Computed values

PBEsol gives the C_{N} defect (next to 6 Ta) in Ta₂MoN₃ (P6̄m2) (1-in-12 replacement) a ΔE_sub of 1.0 eV.

HSE06 predicts that the Nb_{Ta} defect in TaCuGa₂ (P4/mmm) (1-in-8 replacement) has an average DOS within approximately ±0.4 eV of the Fermi level of 0.169 states/eV per atom.

r²SCAN+D3(BJ) gives Al₂Si₂O₇(010) surface (C2/m) (film 12.2 angstroms in thickness) an IP of 7.7 eV.

optB88-vdW predicts that a neutral Al vacancy (next to 6 Al and 6 Zr) in HfZr3Al2C2 (P3m1) (32-atom cell) has an average DOS within approximately ±0.4 eV of the Fermi level of 0.451 states/eV per atom.

PBEsol gives the (101) surface of Y5PdIn4 (P4/mmm) (6.9 Å film) a surface energy γ of 1.2 J/m².

HSE06 predicts that LaIr₂B₂C(100) surface (I4/mmm) (film 7.7 angstroms in thickness) (remark: doubtful: it includes the strain energy of another functional's geometry) has a surface energy γ of 2.1 J/m².

r2SCAN gives the neutral Sn_{Ga} defect (4-fold site) in Ba₅Ga₅Sn (P6̄m2) (33-atom host supercell) an average DOS within approximately ±0.4 eV of the Fermi level of 0.334 states/eV per atom.

PET-MAD-S 1.6 (machine-learned potential) predicts that TiIr₃ (P6₃/mmc) has an arithmetic mean of the Voigt and Reuss shear moduli of 151.2 GPa, an E_Hill of 380.2 GPa, a C11 of 493.4 GPa, a C12 of 146.6 GPa, a C13 of 135.0 GPa and a C33 of 525.5 GPa.

r²SCAN+SOC predicts that a neutral Sr vacancy in Sr2IrPt3Al4 (P-4m2) (30-atom cell) has an average DOS within approximately ±0.4 eV of the Fermi level of 0.375 states/eV per atom.

PBEsol+DMFT predicts that Hf₂VC₃(101̄0) surface (P3̄m1) (film 8.2 angstroms in thickness) has a largest local d moment surviving at long times in the paramagnet of 0.205 μ_B, a largest instantaneous d-electron local moment of 1.782 μ_B and a quasiparticle mass enhancement factor m*/m_b of 1.092.

TASK predicts that the Al_{Ni} defect (site 1 of 4) in Fe₂PtNi₂ (P4mm) (25% Al-doped) has an average DOS within approximately ±0.4 eV of the Fermi level of 0.726 states/eV per atom, a spin polarisation near the Fermi level of -55.05 %, a total spin magnetic moment of the cell of 13.94 μ_B and a maximum local spin moment of 3.172 μ_B.

BEEF-vdW gives La₂YIn₃Te₆(010) surface (C2/m) (film 6.7 angstroms in thickness) (remark: doubtful: it includes the strain energy of another functional's geometry) a surface energy γ of 0.5 J/m².

HSE06 predicts that CoNi3Si4 (R3) has an average DOS within approximately ±0.4 eV of the Fermi level of 0.185 states/eV per atom.

PBEsol gives Ca₃MgS₂O₂ (Cmmm) an average high-frequency dielectric constant of 4.780 and a static refractive index n(0) averaged over directions of 2.186.

PBEsol predicts that Ca₂MgZnN (P4/mmm) (remark: doubtful: the cell and its end members may not have kept one structure) has an excess enthalpy over a mechanical mixture of Pm3̄m Ca₃ZnN and Pm3̄m Mg₃ZnN of -6.221 meV atom⁻¹.

r2SCAN gives the Sn_{In} defect in ordered In₀.₂Al₀.₈P₀.₆Sb₀.₄ (R3m) (1-in-4 replacement) a unit-cell parameter a of 4.136 Å, a c-axis lattice parameter of 50.64 Å, an average distance from the dopant site to its 4 nearest neighbors of 2.651 Å and a volume change per atom of 0.271 %.